DFT results

1. amorphous In-Zn-O with In:Zn = 1:1, O atom (neighbours Zn at 2.04 Å (which has 4 O), In at 2.15 Å (6 O), In at 2.18 Å (6 O), In at 2.41 Å (6 O)), pristine, quenched model 4, 1 eV broadening, energies calibrated against the measured ZnO peak: r2SCAN with half a core hole (remark: not checked against measurements; a learned potential made the glass) O K-edge absorption intensity at the top of peak 1 of 3 (as a cross section) 1.19 Mb, maximum cross-section σ_max of O K-edge absorption peak 2 of 3 1.04 Mb, maximum cross-section of the 3rd of 3 peaks in the O K-edge absorption spectrum 0.86 Mb